First-principles data

orthorhombic HgCuSeBr (Pmma) by DFT-HSE06 -> calculated energy gap 1.81 eV